Relaxed structures from a DFT study of these cases:
- a 2-atom Pd cluster on bare RuO2(110)
- a single Pd adatom on bare RuO2(110)
- a 3-atom Pd cluster on bare RuO2(110)
- a 4-atom Pd cluster on bare RuO2(110)
- a 5-atom Pd cluster on bare RuO2(110)
- a 6-atom Pd cluster on bare RuO2(110)

They can include metastable forms and reference structures, such as a clean host or a free molecule. Learned potentials proposed many of the starting structures, and made any amorphous part.

A slab (O72Pd5Ru36, net moment 3.2 μB), relaxed in PBEsol with the first 36 atoms held:
113
Lattice="11.253 0 0 -4.1649 10.4539 0 0 0 27.3" pbc="T T F"
O 0 0 2
O 8.684 1.742 2
O 6.114 3.484 2
O 3.544 5.227 2
O 0.975 6.969 2
O -1.595 8.711 2
O 2.367 0.725 3.229
Ru 4.342 0.871 3.229
Ru 9.968 0.871 3.229
O 6.316 1.017 3.229
O -0.202 2.467 3.229
Ru 1.772 2.613 3.229
Ru 7.399 2.613 3.229
O 3.747 2.759 3.229
O 8.481 4.21 3.229
Ru -0.797 4.356 3.229
Ru 4.829 4.356 3.229
O 1.177 4.502 3.229
O 5.912 5.952 3.229
Ru 2.259 6.098 3.229
Ru 7.886 6.098 3.229
O -1.393 6.244 3.229
O 3.342 7.694 3.229
Ru -0.31 7.84 3.229
Ru 5.316 7.84 3.229
O 7.291 7.986 3.229
O 0.772 9.437 3.229
Ru -2.88 9.582 3.229
Ru 2.747 9.582 3.229
O 4.721 9.728 3.229
O 0 0 4.457
O 8.684 1.742 4.457
O 6.114 3.484 4.457
O 3.544 5.227 4.457
O 0.975 6.969 4.457
O -1.595 8.711 4.457
O 4.339 0.873 5.108
O 1.775 2.611 5.108
O -0.793 4.353 5.109
O 7.886 6.098 5.118
O 5.317 7.84 5.118
O 2.742 9.585 5.109
Ru 5.623 0.002 6.314
Ru 3.057 1.742 6.32
Ru 0.491 3.482 6.314
Ru 9.169 5.228 6.32
Ru 6.601 6.969 6.334
Ru 4.034 8.71 6.32
Ru 11.251 0 6.394
O 1.969 0.137 6.372
O 6.717 1.603 6.368
Ru 8.684 1.742 6.401
O -0.603 1.881 6.369
O 4.146 3.348 6.372
Ru 6.116 3.484 6.394
O 8.082 3.622 6.37
O 1.574 5.091 6.369
Ru 3.543 5.228 6.394
O 5.514 5.366 6.375
O -0.995 6.832 6.371
Ru 0.975 6.969 6.401
O 2.944 7.106 6.371
O 7.688 8.572 6.375
Ru -1.594 8.71 6.394
O 0.375 8.848 6.368
O 5.121 10.316 6.371
O 4.338 0.874 7.541
O 1.777 2.61 7.541
O -0.793 4.353 7.525
O 2.743 9.585 7.525
O 7.906 6.084 7.555
O 5.296 7.854 7.555
O -0.012 0.028 8.311
O 8.684 1.742 8.326
O 6.127 3.456 8.311
O 3.513 5.228 8.311
O 0.975 6.969 8.326
O -1.564 8.71 8.311
Ru 4.329 0.879 9.411
Ru 1.785 2.605 9.411
Ru -0.782 4.345 9.39
O 5.915 5.957 9.354
O 7.287 7.981 9.354
Ru 2.731 9.593 9.39
Ru 4.832 4.36 9.539
Ru 7.876 6.105 9.482
Ru 5.326 7.833 9.482
Ru -2.883 9.578 9.539
O 2.369 0.727 9.574
Ru 9.963 0.865 9.604
O 6.287 1.005 9.572
O -0.173 2.48 9.571
Ru 7.404 2.62 9.605
O 3.745 2.757 9.574
O 8.527 4.227 9.553
O 1.176 4.47 9.572
Ru 2.263 6.106 9.604
O -1.391 6.194 9.553
O 3.341 7.744 9.553
Ru -0.314 7.833 9.605
O 0.773 9.468 9.572
O 4.675 9.711 9.553
O 8.684 1.742 10.669
O 0.975 6.969 10.669
O 6.206 3.631 10.773
O 3.647 5.366 10.772
O -1.698 8.572 10.773
O 6.997 10.306 10.773
Pd 6.941 5.186 11.841
Pd 4.819 6.624 11.841
Pd -2.87 7.313 11.84
Pd 6.261 8.751 11.84
Pd 6.601 6.969 13.707

A slab (O72Pd5Ru36, net moment 7.8 μB), relaxed in r2SCAN+rVV10 with the first 36 atoms held:
113
Lattice="11.253 0 0 -4.1649 10.4539 0 0 0 27.3" pbc="T T F"
O 0 0 2
O 8.684 1.742 2
O 6.114 3.484 2
O 3.544 5.227 2
O 0.975 6.969 2
O -1.595 8.711 2
O 2.367 0.725 3.229
Ru 4.342 0.871 3.229
Ru 9.968 0.871 3.229
O 6.316 1.017 3.229
O -0.202 2.467 3.229
Ru 1.772 2.613 3.229
Ru 7.399 2.613 3.229
O 3.747 2.759 3.229
O 8.481 4.21 3.229
Ru -0.797 4.356 3.229
Ru 4.829 4.356 3.229
O 1.177 4.502 3.229
O 5.912 5.952 3.229
Ru 2.259 6.098 3.229
Ru 7.886 6.098 3.229
O -1.393 6.244 3.229
O 3.342 7.694 3.229
Ru -0.31 7.84 3.229
Ru 5.316 7.84 3.229
O 7.291 7.986 3.229
O 0.772 9.437 3.229
Ru -2.88 9.582 3.229
Ru 2.747 9.582 3.229
O 4.721 9.728 3.229
O 0 0 4.457
O 8.684 1.742 4.457
O 6.114 3.484 4.457
O 3.544 5.227 4.457
O 0.975 6.969 4.457
O -1.595 8.711 4.457
O 4.336 0.869 5.103
O 1.762 2.608 5.105
O -0.805 4.351 5.101
O 7.88 6.089 5.104
O 5.317 7.83 5.102
O 2.748 9.57 5.098
Ru 3.049 1.744 6.339
Ru 0.489 3.474 6.339
Ru 9.166 5.221 6.33
Ru 6.599 6.962 6.337
Ru 4.028 8.708 6.33
Ru 1.46 10.447 6.327
O 1.971 0.14 6.391
O 6.709 1.591 6.367
Ru 8.681 1.734 6.41
O -0.598 1.881 6.385
O 4.134 3.338 6.379
Ru 6.113 3.477 6.414
O 8.089 3.622 6.383
O 1.566 5.073 6.365
Ru 3.535 5.226 6.422
O 5.513 5.368 6.4
O -1.002 6.812 6.363
Ru 0.972 6.96 6.403
O 2.944 7.115 6.379
O 7.677 8.56 6.37
Ru -1.599 8.703 6.405
O 0.377 8.851 6.38
O 5.107 10.302 6.361
Ru 7.079 10.447 6.415
O 4.368 0.874 7.543
O 1.741 2.634 7.59
O -0.798 4.35 7.575
O 7.887 6.094 7.589
O 5.318 7.843 7.577
O 2.773 9.594 7.571
O 8.677 1.712 8.348
O 6.153 3.476 8.336
O 0.959 6.916 8.323
O -1.648 8.611 8.322
O 7.006 10.415 8.343
O 3.508 5.247 8.358
O 2.337 0.674 9.283
O 3.752 2.758 9.324
Ru -0.8 4.319 9.425
Ru 7.882 6.068 9.448
Ru 5.295 7.821 9.432
O 0.728 9.431 9.382
Ru 4.28 0.861 9.465
Ru 2.708 9.561 9.482
O 6.281 0.97 9.624
Ru 1.799 2.567 9.554
O 8.488 4.195 9.636
Ru 4.824 4.35 9.567
O 5.91 5.95 9.622
O 3.342 7.681 9.598
Ru -0.31 7.798 9.588
Ru -2.908 9.537 9.554
Ru 9.94 0.854 9.676
O -0.196 2.462 9.652
Ru 7.399 2.575 9.655
O 1.14 4.475 9.711
Ru 2.222 6.105 9.659
O -1.395 6.185 9.681
O 7.261 7.943 9.661
O 4.677 9.685 9.707
O 0.035 0.052 10.821
O 8.66 1.718 10.806
O 6.076 3.401 10.809
O 3.494 5.145 10.81
O -1.556 8.731 10.777
O 1.049 7.207 10.889
Pd 1.424 1.292 11.829
Pd 4.908 1.934 11.802
Pd 2.828 3.406 11.841
Pd 1.671 8.994 11.811
Pd -0.641 10.297 11.792

A slab (O72Pd5Ru36, net moment 4.1 μB), relaxed in RPBE with the first 36 atoms held:
113
Lattice="11.253 0 0 -4.1649 10.4539 0 0 0 27.3" pbc="T T F"
O 0 0 2
O 8.684 1.742 2
O 6.114 3.484 2
O 3.544 5.227 2
O 0.975 6.969 2
O -1.595 8.711 2
O 2.367 0.725 3.229
Ru 4.342 0.871 3.229
Ru 9.968 0.871 3.229
O 6.316 1.017 3.229
O -0.202 2.467 3.229
Ru 1.772 2.613 3.229
Ru 7.399 2.613 3.229
O 3.747 2.759 3.229
O 8.481 4.21 3.229
Ru -0.797 4.356 3.229
Ru 4.829 4.356 3.229
O 1.177 4.502 3.229
O 5.912 5.952 3.229
Ru 2.259 6.098 3.229
Ru 7.886 6.098 3.229
O -1.393 6.244 3.229
O 3.342 7.694 3.229
Ru -0.31 7.84 3.229
Ru 5.316 7.84 3.229
O 7.291 7.986 3.229
O 0.772 9.437 3.229
Ru -2.88 9.582 3.229
Ru 2.747 9.582 3.229
O 4.721 9.728 3.229
O 0 0 4.457
O 8.684 1.742 4.457
O 6.114 3.484 4.457
O 3.544 5.227 4.457
O 0.975 6.969 4.457
O -1.595 8.711 4.457
O 7.879 6.087 5.149
O 5.316 7.83 5.148
O 2.742 9.565 5.147
O 4.334 0.867 5.153
O 1.76 2.605 5.155
O -0.803 4.351 5.15
O 6.713 1.592 6.425
Ru 3.047 1.742 6.409
O 4.136 3.341 6.436
Ru 0.49 3.475 6.411
O 8.084 3.616 6.449
O 1.572 5.076 6.429
Ru 9.165 5.222 6.395
O -1 6.82 6.424
Ru 6.6 6.961 6.398
O 2.946 7.104 6.447
O 7.682 8.565 6.426
Ru 4.026 8.709 6.396
O 0.37 8.847 6.448
O 5.109 10.31 6.425
Ru 1.461 10.444 6.396
O 1.968 0.134 6.458
Ru 8.68 1.735 6.488
O -0.605 1.879 6.451
Ru 6.112 3.474 6.456
Ru 3.538 5.221 6.489
O 5.509 5.36 6.459
Ru 0.973 6.959 6.451
Ru -1.6 8.703 6.477
Ru 7.079 10.45 6.456
O 4.362 0.881 7.641
O 1.754 2.638 7.696
O -0.801 4.349 7.661
O 7.89 6.101 7.676
O 5.318 7.841 7.659
O 2.774 9.594 7.661
O 6.116 3.448 8.411
O 0.96 6.919 8.403
O -1.645 8.637 8.441
O 7.029 10.425 8.413
O 8.666 1.708 8.461
O 3.504 5.209 8.466
O 2.348 0.709 9.518
O 0.761 9.414 9.519
Ru 4.314 0.839 9.578
O 3.741 2.717 9.617
Ru -0.831 4.327 9.55
Ru 7.877 6.08 9.577
Ru 5.307 7.806 9.55
Ru 2.724 9.544 9.631
O -0.212 2.474 9.739
Ru 1.767 2.589 9.697
O 8.458 4.207 9.745
Ru 4.834 4.307 9.716
O 5.916 5.933 9.727
O 3.355 7.673 9.694
Ru -0.283 7.801 9.726
Ru -2.919 9.582 9.707
Ru 9.975 0.831 9.795
O 6.279 0.951 9.75
Ru 7.341 2.587 9.79
O 1.099 4.485 9.82
Ru 2.203 6.112 9.784
O -1.402 6.195 9.796
O 7.261 7.956 9.785
O 4.697 9.661 9.817
O 8.654 1.705 10.846
O 3.481 5.133 10.917
O -1.54 8.777 10.888
O 0.088 0.092 11.054
O 6.04 3.374 11.07
O 1.045 7.162 11.107
Pd -0.561 10.301 12.006
Pd 1.417 1.339 12.139
Pd 2.761 3.541 12.146
Pd 1.777 8.9 12.067
Pd 4.91 2.063 12.274

A slab (O72Pd5Ru36, net moment 7.3 μB), relaxed in r2SCAN+rVV10 with the first 36 atoms held:
113
Lattice="11.253 0 0 -4.1649 10.4539 0 0 0 27.3" pbc="T T F"
O 0 0 2
O 8.684 1.742 2
O 6.114 3.484 2
O 3.544 5.227 2
O 0.975 6.969 2
O -1.595 8.711 2
O 2.367 0.725 3.229
Ru 4.342 0.871 3.229
Ru 9.968 0.871 3.229
O 6.316 1.017 3.229
O -0.202 2.467 3.229
Ru 1.772 2.613 3.229
Ru 7.399 2.613 3.229
O 3.747 2.759 3.229
O 8.481 4.21 3.229
Ru -0.797 4.356 3.229
Ru 4.829 4.356 3.229
O 1.177 4.502 3.229
O 5.912 5.952 3.229
Ru 2.259 6.098 3.229
Ru 7.886 6.098 3.229
O -1.393 6.244 3.229
O 3.342 7.694 3.229
Ru -0.31 7.84 3.229
Ru 5.316 7.84 3.229
O 7.291 7.986 3.229
O 0.772 9.437 3.229
Ru -2.88 9.582 3.229
Ru 2.747 9.582 3.229
O 4.721 9.728 3.229
O 0 0 4.457
O 8.684 1.742 4.457
O 6.114 3.484 4.457
O 3.544 5.227 4.457
O 0.975 6.969 4.457
O -1.595 8.711 4.457
O 4.34 0.872 5.101
O 1.774 2.612 5.101
O -0.796 4.355 5.1
O 7.883 6.1 5.108
O 5.32 7.838 5.108
O 2.746 9.583 5.1
Ru 5.626 0.001 6.323
Ru 3.057 1.742 6.333
Ru 0.489 3.484 6.323
Ru 9.164 5.232 6.335
Ru 4.039 8.707 6.335
Ru 11.251 0.003 6.414
O 1.975 0.146 6.387
O 6.711 1.593 6.372
Ru 8.684 1.742 6.407
O -0.596 1.892 6.372
O 4.14 3.338 6.387
Ru 6.117 3.482 6.414
O 8.089 3.631 6.376
O 1.566 5.081 6.372
Ru 3.541 5.228 6.414
O 5.519 5.372 6.391
O -1 6.823 6.376
Ru 0.975 6.969 6.407
Ru 6.601 6.969 6.356
O 2.949 7.115 6.376
O 7.684 8.566 6.391
Ru -1.591 8.71 6.414
O 0.384 8.857 6.372
O 5.114 10.308 6.376
O 4.341 0.872 7.576
O 1.773 2.613 7.576
O -0.796 4.355 7.562
O 7.91 6.082 7.587
O 5.293 7.857 7.587
O 2.746 9.584 7.562
O -0.016 0.039 8.339
O 8.684 1.742 8.339
O 6.131 3.445 8.339
O 3.502 5.228 8.339
O 0.975 6.969 8.339
O -1.552 8.711 8.339
Ru 4.339 0.873 9.43
Ru 1.776 2.612 9.43
Ru -0.786 4.348 9.412
O 5.912 5.953 9.388
O 7.291 7.986 9.388
Ru 2.736 9.59 9.413
Ru 4.831 4.358 9.549
Ru 7.877 6.104 9.519
Ru 5.326 7.834 9.519
Ru -2.881 9.58 9.549
O 2.372 0.732 9.63
O 6.299 1.006 9.642
O -0.184 2.478 9.642
O 3.743 2.753 9.63
O 8.52 4.218 9.62
O 1.174 4.481 9.643
O -1.385 6.205 9.621
O 3.335 7.734 9.621
O 0.776 9.457 9.642
O 4.683 9.721 9.621
Ru 9.94 0.876 9.664
Ru 7.427 2.609 9.664
Ru 2.245 6.123 9.664
Ru -0.295 7.816 9.664
O 8.684 1.743 10.813
O 6.187 3.553 10.805
O 3.581 5.32 10.805
O 0.976 6.97 10.813
O -1.63 8.619 10.805
O 7.016 10.387 10.805
Pd 6.91 5.159 11.886
Pd 4.805 6.586 11.886
Pd -2.855 7.353 11.886
Pd 6.293 8.78 11.886
Pd 6.602 6.97 13.734

A slab (O72Pd5Ru36, net moment 3.6 μB), relaxed in RPBE with the first 36 atoms held:
113
Lattice="11.253 0 0 -4.1649 10.4539 0 0 0 27.3" pbc="T T F"
O 0 0 2
O 8.684 1.742 2
O 6.114 3.484 2
O 3.544 5.227 2
O 0.975 6.969 2
O -1.595 8.711 2
O 2.367 0.725 3.229
Ru 4.342 0.871 3.229
Ru 9.968 0.871 3.229
O 6.316 1.017 3.229
O -0.202 2.467 3.229
Ru 1.772 2.613 3.229
Ru 7.399 2.613 3.229
O 3.747 2.759 3.229
O 8.481 4.21 3.229
Ru -0.797 4.356 3.229
Ru 4.829 4.356 3.229
O 1.177 4.502 3.229
O 5.912 5.952 3.229
Ru 2.259 6.098 3.229
Ru 7.886 6.098 3.229
O -1.393 6.244 3.229
O 3.342 7.694 3.229
Ru -0.31 7.84 3.229
Ru 5.316 7.84 3.229
O 7.291 7.986 3.229
O 0.772 9.437 3.229
Ru -2.88 9.582 3.229
Ru 2.747 9.582 3.229
O 4.721 9.728 3.229
O 0 0 4.457
O 8.684 1.742 4.457
O 6.114 3.484 4.457
O 3.544 5.227 4.457
O 0.975 6.969 4.457
O -1.595 8.711 4.457
O 4.34 0.872 5.145
O 1.774 2.612 5.145
O -0.796 4.355 5.147
O 2.745 9.583 5.147
O 7.884 6.099 5.159
O 5.318 7.839 5.159
Ru 5.624 0.001 6.388
O 1.971 0.14 6.438
O 6.715 1.6 6.436
Ru 3.057 1.742 6.394
O -0.601 1.884 6.437
O 4.144 3.344 6.438
Ru 0.49 3.483 6.388
O 8.085 3.625 6.441
O 1.572 5.088 6.437
Ru 9.165 5.231 6.403
O 5.517 5.37 6.447
O -0.997 6.829 6.442
Ru 6.601 6.969 6.421
O 2.946 7.109 6.442
O 7.685 8.568 6.447
Ru 4.037 8.707 6.403
O 0.377 8.851 6.437
O 5.118 10.313 6.441
Ru 11.251 0 6.466
Ru 8.684 1.742 6.478
Ru 6.116 3.484 6.466
Ru 3.544 5.228 6.467
Ru 0.975 6.969 6.478
Ru -1.594 8.71 6.467
O -0.794 4.353 7.647
O 2.743 9.585 7.647
O 4.337 0.874 7.662
O 1.777 2.61 7.662
O 7.903 6.086 7.686
O 5.299 7.851 7.686
O 11.24 0.021 8.421
O 8.683 1.743 8.444
O 6.127 3.464 8.421
O 3.522 5.23 8.424
O 0.975 6.969 8.444
O -1.572 8.708 8.423
Ru -0.781 4.345 9.541
Ru 2.731 9.594 9.541
Ru 4.327 0.88 9.559
Ru 1.787 2.604 9.56
O 5.915 5.955 9.568
O 7.288 7.983 9.568
O 6.285 1.008 9.745
O -0.172 2.477 9.744
O 8.524 4.224 9.726
Ru 4.837 4.362 9.711
O 1.18 4.471 9.742
Ru 7.878 6.104 9.657
O -1.389 6.199 9.724
O 3.338 7.739 9.723
Ru 5.324 7.834 9.657
O 0.77 9.467 9.743
Ru -2.886 9.575 9.711
O 4.678 9.715 9.725
O 2.366 0.724 9.751
Ru 9.971 0.859 9.775
Ru 7.395 2.626 9.776
O 3.749 2.76 9.751
Ru 2.27 6.101 9.773
Ru -0.321 7.838 9.774
O 8.683 1.742 10.862
O 0.974 6.969 10.865
O 6.192 3.606 11.006
O 3.629 5.343 10.999
O -1.68 8.594 11.001
O 7.01 10.332 11.004
Pd 6.937 5.146 12.18
Pd 4.782 6.604 12.178
Pd -2.834 7.334 12.179
Pd 6.264 8.793 12.179
Pd 6.599 6.97 14.101

A slab (O72Pd6Ru36, net moment 3.4 μB), relaxed in PBEsol with the first 36 atoms held:
114
Lattice="11.253 0 0 -4.1649 10.4539 0 0 0 27.3" pbc="T T F"
O 0 0 2
O 8.684 1.742 2
O 6.114 3.484 2
O 3.544 5.227 2
O 0.975 6.969 2
O -1.595 8.711 2
O 2.367 0.725 3.229
Ru 4.342 0.871 3.229
Ru 9.968 0.871 3.229
O 6.316 1.017 3.229
O -0.202 2.467 3.229
Ru 1.772 2.613 3.229
Ru 7.399 2.613 3.229
O 3.747 2.759 3.229
O 8.481 4.21 3.229
Ru -0.797 4.356 3.229
Ru 4.829 4.356 3.229
O 1.177 4.502 3.229
O 5.912 5.952 3.229
Ru 2.259 6.098 3.229
Ru 7.886 6.098 3.229
O -1.393 6.244 3.229
O 3.342 7.694 3.229
Ru -0.31 7.84 3.229
Ru 5.316 7.84 3.229
O 7.291 7.986 3.229
O 0.772 9.437 3.229
Ru -2.88 9.582 3.229
Ru 2.747 9.582 3.229
O 4.721 9.728 3.229
O 0 0 4.457
O 8.684 1.742 4.457
O 6.114 3.484 4.457
O 3.544 5.227 4.457
O 0.975 6.969 4.457
O -1.595 8.711 4.457
O 4.347 0.868 5.111
O 1.784 2.605 5.113
O -0.797 4.356 5.107
O 7.874 6.106 5.113
O 5.311 7.843 5.111
O 2.747 9.582 5.11
Ru 3.057 1.742 6.328
Ru 0.498 3.477 6.314
Ru 9.16 5.234 6.314
Ru 6.602 6.969 6.328
Ru 4.029 8.713 6.32
Ru 1.464 10.452 6.32
O 1.968 0.138 6.38
O 6.712 1.607 6.368
Ru 8.684 1.744 6.381
O -0.597 1.879 6.369
O 4.145 3.348 6.38
Ru 6.111 3.485 6.408
O 8.081 3.624 6.369
O 1.578 5.087 6.369
Ru 3.547 5.227 6.408
O 5.514 5.363 6.38
O -0.997 6.833 6.37
Ru 0.974 6.968 6.381
O 2.946 7.104 6.369
O 7.69 8.574 6.38
Ru -1.596 8.714 6.408
O 0.37 8.851 6.368
O 5.123 10.314 6.369
Ru -4.163 10.451 6.408
O 4.344 0.87 7.54
O -0.797 4.356 7.493
O 5.315 7.841 7.54
O 1.796 2.598 7.564
O 7.863 6.114 7.564
O 2.747 9.582 7.551
O 8.656 1.701 8.279
O 6.085 3.485 8.343
O 3.573 5.227 8.343
O 1.003 7.01 8.279
O -1.606 8.738 8.343
O -4.154 10.427 8.343
Ru 4.349 0.866 9.404
O -0.216 2.486 9.366
O 8.504 4.204 9.366
Ru -0.797 4.356 9.379
O 1.155 4.508 9.366
O -1.379 6.225 9.366
Ru 5.309 7.845 9.404
Ru 2.747 9.582 9.422
Ru 1.76 2.622 9.511
Ru 7.898 6.089 9.511
O 2.406 0.74 9.604
Ru 9.94 0.891 9.552
O 6.309 1 9.588
Ru 7.429 2.594 9.552
O 3.747 2.717 9.605
Ru 4.829 4.356 9.615
O 5.912 5.994 9.604
Ru 2.23 6.117 9.552
O 3.349 7.711 9.588
Ru -0.281 7.82 9.552
O 7.252 7.971 9.604
O 0.785 9.45 9.588
Ru -2.88 9.582 9.615
O 4.708 9.715 9.588
O 0.061 0.157 10.744
O 6.237 3.599 10.744
O 3.421 5.112 10.744
O -1.656 8.554 10.744
O 8.751 1.841 10.817
O 0.907 6.87 10.817
Pd 0.624 1.856 11.808
Pd 9.761 3.329 11.823
Pd 2.049 3.961 11.808
Pd 7.609 4.75 11.807
Pd -0.102 5.382 11.824
Pd -2.218 6.854 11.808

A slab (O72Pd6Ru36, net moment 3.3 μB), relaxed in PBEsol with the first 36 atoms held:
114
Lattice="11.253 0 0 -4.1649 10.4539 0 0 0 27.3" pbc="T T F"
O 0 0 2
O 8.684 1.742 2
O 6.114 3.484 2
O 3.544 5.227 2
O 0.975 6.969 2
O -1.595 8.711 2
O 2.367 0.725 3.229
Ru 4.342 0.871 3.229
Ru 9.968 0.871 3.229
O 6.316 1.017 3.229
O -0.202 2.467 3.229
Ru 1.772 2.613 3.229
Ru 7.399 2.613 3.229
O 3.747 2.759 3.229
O 8.481 4.21 3.229
Ru -0.797 4.356 3.229
Ru 4.829 4.356 3.229
O 1.177 4.502 3.229
O 5.912 5.952 3.229
Ru 2.259 6.098 3.229
Ru 7.886 6.098 3.229
O -1.393 6.244 3.229
O 3.342 7.694 3.229
Ru -0.31 7.84 3.229
Ru 5.316 7.84 3.229
O 7.291 7.986 3.229
O 0.772 9.437 3.229
Ru -2.88 9.582 3.229
Ru 2.747 9.582 3.229
O 4.721 9.728 3.229
O 0 0 4.457
O 8.684 1.742 4.457
O 6.114 3.484 4.457
O 3.544 5.227 4.457
O 0.975 6.969 4.457
O -1.595 8.711 4.457
O 4.331 0.869 5.115
O 1.764 2.613 5.111
O -0.803 4.35 5.111
O 7.887 6.087 5.11
O 5.316 7.823 5.109
O 2.743 9.579 5.114
Ru 5.619 0.003 6.326
Ru 3.055 1.738 6.325
Ru 0.481 3.484 6.319
Ru 9.169 5.22 6.322
Ru 6.599 6.964 6.318
Ru 4.035 8.7 6.316
O 1.966 0.133 6.373
O 6.71 1.601 6.368
Ru 8.683 1.733 6.389
O -0.601 1.871 6.376
O 4.144 3.339 6.364
Ru 6.108 3.481 6.409
O 8.078 3.616 6.388
O 1.575 5.083 6.365
Ru 3.545 5.218 6.394
O 5.511 5.361 6.378
O -1 6.828 6.358
Ru 0.971 6.965 6.394
O 2.938 7.101 6.381
O 7.683 8.57 6.357
Ru -1.602 8.709 6.388
O 0.372 8.847 6.38
O 5.119 10.309 6.36
Ru 7.088 10.447 6.402
O 1.766 2.608 7.533
O 7.887 6.097 7.538
O 5.342 7.843 7.54
O 2.763 9.588 7.518
O 4.318 0.89 7.566
O -0.799 4.357 7.551
O 8.701 1.72 8.301
O 6.078 3.479 8.343
O 3.543 5.179 8.316
O 0.92 6.901 8.311
O -1.653 8.691 8.303
O 7.082 10.423 8.328
O 3.32 7.682 9.348
O 0.762 9.422 9.344
O 6.304 0.978 9.38
Ru 1.746 2.593 9.396
Ru -0.816 4.34 9.425
Ru 7.878 6.067 9.405
Ru 2.718 9.553 9.421
Ru 4.338 0.848 9.507
Ru 7.4 2.573 9.546
Ru 2.251 6.068 9.539
Ru -0.344 7.831 9.539
Ru 5.295 7.805 9.463
O 4.697 9.66 9.542
O 2.36 0.744 9.564
Ru 9.95 0.842 9.598
O -0.214 2.472 9.567
O 3.678 2.738 9.622
O 8.477 4.191 9.567
Ru 4.8 4.35 9.624
O 1.155 4.46 9.593
O 5.935 5.931 9.558
O -1.42 6.217 9.598
O 7.258 7.923 9.633
Ru -2.885 9.552 9.616
O 7.071 10.426 10.649
O 6.024 3.308 10.74
O 1.041 7.065 10.704
O 8.601 1.59 10.804
O 3.625 5.439 10.807
O -1.486 8.854 10.813
Pd 7.536 0.175 11.799
Pd 5.417 1.699 11.841
Pd 4.204 7.208 11.757
Pd 1.921 8.521 11.802
Pd -0.202 10.027 11.851
Pd 1.596 10.33 13.676

A slab (O72Pd6Ru36, net moment 3.5 μB), relaxed in PBEsol with the first 36 atoms held:
114
Lattice="11.253 0 0 -4.1649 10.4539 0 0 0 27.3" pbc="T T F"
O 0 0 2
O 8.684 1.742 2
O 6.114 3.484 2
O 3.544 5.227 2
O 0.975 6.969 2
O -1.595 8.711 2
O 2.367 0.725 3.229
Ru 4.342 0.871 3.229
Ru 9.968 0.871 3.229
O 6.316 1.017 3.229
O -0.202 2.467 3.229
Ru 1.772 2.613 3.229
Ru 7.399 2.613 3.229
O 3.747 2.759 3.229
O 8.481 4.21 3.229
Ru -0.797 4.356 3.229
Ru 4.829 4.356 3.229
O 1.177 4.502 3.229
O 5.912 5.952 3.229
Ru 2.259 6.098 3.229
Ru 7.886 6.098 3.229
O -1.393 6.244 3.229
O 3.342 7.694 3.229
Ru -0.31 7.84 3.229
Ru 5.316 7.84 3.229
O 7.291 7.986 3.229
O 0.772 9.437 3.229
Ru -2.88 9.582 3.229
Ru 2.747 9.582 3.229
O 4.721 9.728 3.229
O 0 0 4.457
O 8.684 1.742 4.457
O 6.114 3.484 4.457
O 3.544 5.227 4.457
O 0.975 6.969 4.457
O -1.595 8.711 4.457
O 4.341 0.853 5.11
O 1.77 2.588 5.106
O -0.803 4.348 5.108
O 7.868 6.093 5.111
O 5.301 7.835 5.11
O 2.736 9.569 5.111
Ru 3.05 1.731 6.317
O 4.135 3.336 6.348
Ru 0.49 3.465 6.303
Ru 9.157 5.227 6.313
Ru 6.595 6.961 6.32
Ru 4.019 8.704 6.321
Ru 1.457 10.441 6.323
O 1.965 0.125 6.385
O 6.703 1.595 6.353
Ru 8.673 1.733 6.398
O -0.611 1.867 6.381
Ru 6.101 3.478 6.38
O 8.076 3.613 6.379
O 1.573 5.074 6.357
Ru 3.541 5.212 6.405
O 5.505 5.357 6.373
O -1.002 6.823 6.366
Ru 0.969 6.954 6.395
O 2.937 7.09 6.39
O 7.685 8.56 6.36
Ru -1.602 8.701 6.418
O 0.365 8.836 6.398
O 5.113 10.304 6.361
Ru 7.086 10.438 6.389
O 4.336 0.864 7.538
O 1.798 2.612 7.539
O -0.791 4.348 7.49
O 5.306 7.829 7.53
O 7.858 6.113 7.559
O 2.741 9.578 7.555
O 8.608 1.647 8.318
O 6.041 3.45 8.291
O 3.531 5.174 8.337
O 0.974 6.926 8.319
O 7.08 10.385 8.306
O -1.634 8.677 8.359
O -0.241 2.42 9.315
O 8.448 4.169 9.318
Ru 4.314 0.816 9.403
Ru -0.86 4.279 9.371
O -1.417 6.152 9.394
Ru 5.29 7.804 9.393
Ru 2.713 9.553 9.43
O 2.37 0.694 9.542
Ru 9.957 0.811 9.537
Ru 1.737 2.558 9.465
Ru 7.33 2.596 9.546
Ru 7.868 6.055 9.497
O 3.332 7.689 9.542
O 6.261 0.971 9.61
O 3.705 2.673 9.645
Ru 4.837 4.294 9.627
O 1.137 4.425 9.585
O 5.901 5.95 9.561
Ru 2.262 6.077 9.598
Ru -0.315 7.758 9.581
O 7.215 7.951 9.629
O 0.756 9.394 9.574
Ru -2.937 9.573 9.633
O 4.687 9.665 9.592
O 3.551 5.195 10.649
O 8.701 1.783 10.688
O -1.691 8.573 10.731
O 0.087 0.216 10.828
O 0.923 6.827 10.824
O 6.226 3.625 10.873
Pd 0.23 4.948 11.637
Pd -2.065 6.858 11.74
Pd 0.631 2.1 11.752
Pd 9.537 3.218 11.778
Pd 7.555 4.831 11.866
Pd -1.574 5.097 13.496
